Computed values

Q: What does DFT (r2SCAN) give for CdInAlTe4 [I-4]?
A: The formation energy per atom is -0.6 eV atom⁻¹.

Q: What does AFQMC on cohesion (with the RPA's size correction) give for vacancy-ordered double perovskite Cs2SnCl6 [Fm-3m]?
A: The cohesive energy from auxiliary-field quantum Monte Carlo is 3.286 eV atom⁻¹ and the proportion of the cohesion energy arising from correlation effects is 34 %.

Task: estimate the hybrid DFT (HSE06) result for AlSnO3 [P-31m].
Answer: calculated bandgap energy 3.5 eV

Q: What does DFT (r2SCAN) give for ErCoIn5 [P4/mmm]?
A: The cell volume per atom is 22 Å³/atom.

Task: estimate the r²SCAN+rVV10 result for the (331) surface of Cd3ZnSe4 [P-43m].
Answer: surface energy σ 0.6 J m-2

Q: What does DFT (r2SCAN) give for Fe7Ge [R-3m]?
A: The modulus of rigidity is 74 GPa and the Young's modulus of elasticity is 194 GPa.

Q: What does DFT (r2SCAN) give for a (101) slab of SiSe [Pnma]?
A: The work function is 4.2 eV.

Q: What does DFT (r2SCAN) give for a (21-30) slab of hexagonal GdInO3?
A: The surface energy σ is 1.1 J m-2.

Task: estimate the r²SCAN+U result for perovskite MnTiO3.
Answer: K0 205 GPa
Measurements on it find a bulk modulus of 227 GPa (perovskite, GdFeO3 type (MnTiO3 III), isothermal, compressibility).

Task: estimate the DFT (r2SCAN) result for Hf2Mn3Ge [P63/mmc].
Answer: cell volume per atom 16 Å³/atom

Task: estimate the DFT (r2SCAN) result for Zr6FeGa2 [P-62m].
Answer: modulus of rigidity 50 GPa and Young's modulus of elasticity 130 GPa

Task: estimate the DFT (r2SCAN) result for YMn8Ga4 [I-4m2].
Answer: formation energy per atom -0.2 eV atom⁻¹

Task: estimate the r²SCAN+U result for FeSbO4 [I41md].
Answer: formation energy per atom -1.7 eV atom⁻¹

Task: estimate the DFT (r2SCAN) result for A15 V3Pd [Pm-3n].
Answer: density ρ 7.79 g cm⁻³, energy relative to the most stable decomposition products 4 meV/atom, cohesion energy 4.69 eV atom⁻¹ and total density of states (TDOS) at EF 0.87 per eV per atom

Q: What does DFT (r2SCAN) give for SrCa2(PO4)2 [R-3m]?
A: The total magnetic moment per atom is 0.0 μ_B/atom.

Q: What does hybrid DFT (HSE06) give for Bi4Mn3ScO12 [C2]?
A: The formation energy per atom is -1.7 eV atom⁻¹.